DFT results

Within r2SCAN0, RbTaF6 [Fm-3m] is found to have a volume of 25.9 A^3/atom.